Formula; Symmetry; Case; Theory; Remark; Result
trigonal Zn2NCl; No. 156; (0001) plane strained biaxially by +3%; SevenNet-0+D3(BJ) (machine-learned potential); without LO-TO splitting; highest optical phonon frequency at Γ 549 cm-1
Au4Al5Ga3; P-42m; P-42m order with 58% unlike pairs; optB88-vdW; doubtful: it includes the strain energy of another functional's geometry; energy relative to the P-43m ordering 2.088 meV atom⁻¹
Ba2NiMoSe6; Fm-3m; -; DFT-PBEsol; -; net magnetization 0.07 μB/atom
rhombohedral HfAl2BaO6; No. 155; -; DFT-PBEsol; -; calculated E_gap 3.25 eV